Q: What does r²SCAN give for Al2ZrSc9 (No. 123)?
A: The log moment slope with log volume is 2.85 and the hydrostatic bulk modulus is 63.4 GPa.

Q: What does r²SCAN give for MnTi4N5 (I4/m)?
A: The log moment slope with log volume is 0.64 and the hydrostatic bulk modulus is 264 GPa.

Q: What does r²SCAN give for CuCo2Sc2 (No. 127)?
A: The log moment slope with log volume is 1.98 and the hydrostatic bulk modulus is 97.1 GPa.

Task: estimate the r²SCAN result for LaFe4Si4 (I4/m).
Answer: log moment slope with log volume 1.53 and hydrostatic bulk modulus 116 GPa

Task: estimate the r²SCAN+rVV10 result for Al4MnZnSe8 (No. 81).
Answer: log moment slope with log volume 0.03 and hydrostatic bulk modulus 44.3 GPa

Task: estimate the r²SCAN result for Ni13Dy3B2 (No. 191) (remark: 4f moments left out).
Answer: log moment slope with log volume 1.86 and hydrostatic bulk modulus 172 GPa

Task: estimate the r²SCAN result for AuPtPd2 (No. 123).
Answer: log moment slope with log volume 1.40 and hydrostatic bulk modulus 193 GPa

Task: estimate the r²SCAN result for RuTi2Sr3O9 (No. 164).
Answer: log moment slope with log volume 0.27 and hydrostatic bulk modulus 191 GPa

Q: What does r²SCAN give for In2AgBa8 (No. 12)?
A: The log moment slope with log volume is 1.22 and the hydrostatic bulk modulus is 13.3 GPa.

Task: estimate the r²SCAN result for SnZnRuCo (No. 216).
Answer: log moment slope with log volume 2.57 and hydrostatic bulk modulus 162 GPa

Task: estimate the r²SCAN result for ScTi3In3 (P63/m).
Answer: log moment slope with log volume 1.44 and hydrostatic bulk modulus 85.6 GPa

Q: What does r²SCAN give for Fe2TeSe3 (No. 6)?
A: The log moment slope with log volume is 0.52 and the hydrostatic bulk modulus is 54.9 GPa.